First-principles data

Calculations on umangite (Cu₃Se₂) (+4.5% shear strain between [001] and [110]) with PBEsol (remark: doubtful) yield a τ of 1.117 GPa.
With PBEsol, we obtain for Mg₂H₂GeO₅ (#44) (+4.5% shear strain between [010] and [001]) a τ of 0.500 GPa.
Calculations on Mn₂CuAl intermetallic (#47) (+1.5% shear strain between [010] and [100]) with PBEsol (remark: doubtful) yield a τ of 1.913 GPa.
Calculations on Ba3ZrTi2O9 (P4/mmm) (+4.5% shear strain between [110] and [001]) with MACE-MPA-0 (machine-learned potential) yield a τ of 4.312 GPa.
Calculations on La2NiO4 (Fmmm) (+2.25% shear strain between [001] and [110]) with MACE-MPA-0 (machine-learned potential) yield a τ of 1.673 GPa.
Calculations on ordered Hf₀.₂₅Ti₀.₇₅O₂ (#115) (+4.5% shear strain between [110] and [001]) with MACE-MPA-0 (machine-learned potential) yield a τ of 1.952 GPa.
With PBEsol, we obtain for cuprite dicopper oxide (+6.75% shear strain between [001] and [110]) (remark: doubtful) a τ of 0.296 GPa.
Calculations on RhCuAl2 (Fm-3m) (+1.12% shear strain between [001] and [110]) with PBE (remark: doubtful) yield a τ of 1.002 GPa.
With MACE-MPA-0 (machine-learned potential), we obtain for the strontium hafnium titanium oxide Sr₃HfTi₂O₉ (#123) (+6.75% shear strain between [100] and [001]) a τ of 6.544 GPa.
Calculations on CaCu2O2 (I41/amd) (+1.5% shear strain between [110] and [001]) with PBE (remark: doubtful) yield a τ of 0.213 GPa.
With PBEsol, we obtain for K3TaNb2O9 (P4mm) (+4.5% shear strain between [110] and [001]) a τ of 3.968 GPa.
With PBE, we obtain for the aluminum indium gallium arsenide AlIn₂Ga₃As₆ (#8) (+3.6% shear strain between [001] and [010]) a τ of 1.291 GPa.